Computed values

Formula & Theory & Energy relative to the starting structure [eV] \\
\hline
Si: silicon with 1 C and 3 O added, and 1 Si removed, structure ee8270 & PBEsol & -1.04 \\
HfO2: the (−111) surface of monoclinic HfO2 with 1 N and 3 H added, and 2 O removed, structure 984987 & PBEsol & -2.20 \\